[DFT-r2SCAN] Ba2OTe (P4/nmm, #129): calculated Kane energy EP of the lowest direct interband transition = 0.00 eV
[r²SCAN+rVV10] TiNa4S4 (Pnma, #62): calculated Kane energy EP of the lowest direct interband transition = 0.12 eV
[r²SCAN+rVV10] Ba5Sb4 (Cmce, #64): calculated Kane energy EP of the lowest direct interband transition = 0.01 eV, calculated energy of the absorption threshold above the fundamental gap = 0.46 eV
[r²SCAN+rVV10] NaNbO2 (P63/mmc): calculated Kane energy EP of the lowest direct interband transition = 2.63 eV
[r²SCAN+rVV10] ThBr2Cl2 (C2/m, #12): calculated Kane energy EP of the lowest direct interband transition = 0.00 eV
[r²SCAN+rVV10] BaNa2Rb2P2 (R-3m, #166): calculated Kane energy EP of the lowest direct interband transition = 3.07 eV
[r²SCAN+D4] ThTe2Br2 (P-1, #2): calculated Kane energy EP of the lowest direct interband transition = 0.21 eV
[DFT-r2SCAN] BeK2Rb2As2 (R-3m, #166): calculated Kane energy EP of the lowest direct interband transition = 0.00 eV
[DFT-r2SCAN] ordered GeTe0.5Se0.5 (R-3m, #166), gap: G0W0, wavelength: 1064, thickness: 500: calculated Kane energy EP of the lowest direct interband transition = 0.12 eV
[r²SCAN+rVV10] BiSI (Pmmn): calculated Kane energy EP of the lowest direct interband transition = 1.62 eV, calculated energy of the absorption threshold above the fundamental gap = 0.11 eV
[r²SCAN+rVV10] KBr2Cl (P4/mmm, #123): calculated Kane energy EP of the lowest direct interband transition = 0.01 eV
[r²SCAN+rVV10] Cu3K2CsAs2 (R-3m, #166): calculated Kane energy EP of the lowest direct interband transition = 2.04 eV
[r²SCAN+rVV10] NaCuCO3 (Ibca): calculated Kane energy EP of the lowest direct interband transition = 0.54 eV
[DFT-r2SCAN] MgCl2 (P-31m, #162), gap: HSE06, wavelength: 589, thickness: 500: calculated Kane energy EP of the lowest direct interband transition = 1.90 eV
[r²SCAN+rVV10] SrAsBr (P21/m, #11), gap: HSE06, wavelength: 589, thickness: 500: calculated Kane energy EP of the lowest direct interband transition = 0.00 eV
[r²SCAN+rVV10] GaNaK2P2 (Ibam, #72): calculated Kane energy EP of the lowest direct interband transition = 0.04 eV, calculated energy of the absorption threshold above the fundamental gap = 0.25 eV